Simulation summary

BrF4Pu2 (R-3m) by r²SCAN => μ0M 1.06 T, spin polarization at the Fermi level 100 %
Co2GaZn (I4/mmm) by r²SCAN => unscreened Drude plasma energy 4.03 eV, minimum unscreened plasma energy over polarizations 3.71 eV, ħω of the lowest plasmon 16.00 eV, solar-weighted absorptance of an optically thick sample 45 %, luminous transmittance of a 10 nm thick film 24 %, hyperbolic window width 0.00 eV
O12P2STi2 (Cc) by r²SCAN => formation energy from the elements -2.52 eV/atom
BiTi5 (P-62m) by r²SCAN => resistivity–mean free path product along the worst axis 28.7 ×10⁻¹⁶ Ω m², transport spin polarization 4 %
AmBa2NpO6 (Fm-3m) by HSE => theoretical Eg^dir 2.40 eV
KLiS3U (Cmcm) by r²SCAN => maximum local spin magnetic moment μ_spin within a sphere 1.91 μB, ΔE (lowest non-altermagnetic order minus lowest altermagnetic order) -15 meV per magnetic atom
Sr2NCl (R-3m) by r²SCAN => mean Sr Bader volume 18.9 Å3, mean N Bader volume 22.6 Å3, mean Cl Bader volume 31.6 Å3
C5Ru6Th2 (P4/mbm) by r²SCAN => second-order elastic constant C11 394 GPa, second-order elastic constant C12 179 GPa, second-order elastic constant C13 161 GPa, second-order elastic constant C33 533 GPa, second-order elastic constant C44 112 GPa, second-order elastic constant C66 118 GPa